{"formula": "Na2H2Ni3P2O10", "sg": "P-1", "case": "As substituting for O (site 3 of 4), 1 in 20", "xc": "DFT (PBEsol)", "remark": "doubtful: it relaxed to a cell whose proportions differ from the given one's by over 8%", "M_tot per cell [Bohr magnetons]": 11, "maximum site-projected spin moment [Bohr magnetons]": 1.588}
{"formula": "MnGa₂S₂Se₂", "sg": "P1, no. 1", "case": "neutral native S interstitial, 35-atom cell", "xc": "vdW-DF2", "M_tot per cell [Bohr magnetons]": 25, "maximum site-projected spin moment [Bohr magnetons]": 4.238}
{"formula": "In₈As₃Sb₅", "sg": "R3m, no. 160", "case": "neutral In-site vacancy (site 2 of 8), 48-atom cell", "xc": "r2SCAN meta-GGA", "remark": "doubtful: the moment doesn't fit the electron count, so bands are partly filled on this k-mesh", "M_tot per cell [Bohr magnetons]": 0.759, "maximum site-projected spin moment [Bohr magnetons]": 0.091}
{"formula": "NbWCo₆", "sg": "P6̄m2, no. 187", "case": "neutral Co-site vacancy (site 2 of 2), 24-atom cell", "xc": "r2SCAN meta-GGA", "remark": "doubtful", "M_tot per cell [Bohr magnetons]": 7.422}
{"formula": "zinc molybdate", "sg": "P2/c, no. 13", "case": "P dopant on a Zn site, 1 in 4", "xc": "r2SCAN+rVV10", "M_tot per cell [Bohr magnetons]": 3, "maximum site-projected spin moment [Bohr magnetons]": 1.097}
{"formula": "gurimite (barium orthovanadate)", "case": "Ge dopant on a vanadium site, 1 in 8", "xc": "vdW-DF-cx", "M_tot per cell [Bohr magnetons]": 1, "maximum site-projected spin moment [Bohr magnetons]": 0.379}
{"formula": "alpha-nickel molybdate", "case": "Mn dopant on a Ni site (site 1 of 2), 1 in 4", "xc": "PBEsol+SOC", "M_tot per cell [Bohr magnetons]": 10.93, "maximum site-projected spin moment [Bohr magnetons]": 4.197, "largest orbital moment magnitude on any atom [Bohr magnetons]": 0.153}
{"formula": "palmierite-type Ba₃Nb₂O₈", "case": "Ge dopant on a Nb site, 1 in 4", "xc": "RS-DDH", "M_tot per cell [Bohr magnetons]": 1}